Simulation summary

SnGe in Pmma, neutral Sn-on-Ge antisite, 32-atom cell, Ge-rich
functional: DFT (PBE)
defect formation enthalpy ΔH_f: -0.19 eV

Pb₄C₃Ge in P4̄m2, point defect Vac_Pb⁰ (next to 4 C), 32-atom cell, from the pure elements
functional: rev-vdW-DF2
remark: doubtful: it includes the strain energy of another functional's geometry
defect formation enthalpy ΔH_f: 3.82 eV